HSEsol predicts that Sn2Zn3O5 (R3m, no. 160) has a V/N of 14.0 Å^3/atom.

PBEsol gives NbWMo2 (Imm2, no. 44) a V/N of 15.9 Å^3/atom.